Simulation summary

With r2SCAN meta-GGA, we obtain for orthorhombic SrNiPb2 (space group No. 63) (at 1.5 gigapascals) a density of states within about 0.2 eV of the Fermi energy of 0.559 states/eV per atom.
With DFT (PBEsol), we obtain for LaNi7O12 (space group Im-3) (at 9 GPa) a magnetic moment per atom of 0.2 μ_B/atom.
Calculations on monoclinic In2Sc3GaN6 (space group No. 6) with evGW@r2SCAN yield a calculated direct gap Eg,dir of 2.797 eV.
Calculations on trigonal MgHf2Ni4Al (space group No. 162) with GAM (remark: doubtful: it includes the strain energy of another functional's geometry) yield an energy relative to the ordered P-3m1 structure of 2.470 meV atom⁻¹.
Calculations on tetragonal CoPtNi2Si4 (space group No. 107) (+2.4% (001) biaxial strain) with optB88-vdW yield a density of states within about 0.2 eV of the Fermi energy of 0.385 states/eV per atom.
With HSE06+D3, we obtain for 3R-Lu2CCl2 (at 2 gigapascals) a calculated direct gap Eg,dir of 1.863 eV and a hole effective mass mh* harmonically averaged over directions of 0.892 mₑ.
Calculations on rhombohedral Pt3Se2 (space group No. 155) with optB86b-vdW yield a density of states within about 0.2 eV of the Fermi energy of 0.384 states/eV per atom.
Calculations on monoclinic BaV3O8 (space group No. 12) (using the CaV3O8 cell parameters) with r2SCAN meta-GGA yield a magnetic moment per atom of 0.1 μ_B/atom.